Computed values

compound; method; remark; bond dissociation energy at 0 K [eV]
NCl2 + Cl channel of gas-phase NCl3 dissociation; ωB97M-V//ωB97X-D3(BJ); not checked against measurements; 1.48